Simulation summary

In experiments on BiPO4 (P21/m), the density is 6.323 g/cm³. Calculations on BiPO4 (I-42m) with r²SCAN yield a calculated density of 6.56 g cm⁻³, a formation energy with respect to competing phases of 33 meV per atom and an energy of cohesion of 4.89 eV/atom. With r²SCAN, we obtain for MoPt (Pmma) a width of the photon-energy range with indefinite permittivity of 0.00 eV, a C* of 3, a CIE L* of 81, a CIELAB a* of 1, a b* value of -3 and a lowest of the three principal plasma energies of 3.62 eV. Calculations on ScRh$_{3}$B$_{2}$ (P6/mmm) with r²SCAN yield a maximum phonon frequency ω$_{max}$ at the Gamma point (no NAC) of 637 cm^-1 and a frequency of the lowest-lying optical mode of -26 cm^-1. With r2SCAN+rVV10, we obtain for Cs3Hg2F7 (I4/mmm) a net magnetic moment μ of 0.00 Bohr magnetons per atom. With derived from HSE06 and from the Bethe-Salpeter equation (on r2SCAN's bands), we obtain for CsBi(SO$_{4}$)$_{2}$ (P$\bar{3}$) a lowest singlet exciton energy (minimum HSE06 direct gap minus exciton binding energy) of 4.60 eV. Calculations on LuRhAl$_{5}$ (P4/mmm) with PBEsol yield a square-wire resistivity ρ (w = 8 nm, T = 300 K) of 20.9 μΩ cm. Calculations on PrBr (P63/mmc) with PBEsol, at 300 K with vibrations yield a PBEsol volume at 300 K including vibrational effects of 27.81 Å³ per atom. With r2SCAN+rVV10, we obtain for CsCu$_{2}$Ti$_{2}$Te$_{8}$ (Cm) a largest intraband plasma frequency of 3.32 eV and a plasma frequency anisotropy ω$_{p}$,max/ω$_{p}$,mid of 1.3.